Calculated properties

DFT (PBEsol) gives the calcium chromium sulfide CaCr4S8 (R-3m) (spins alternating (10-10) planes) a volume of 19.3 Å³/atom.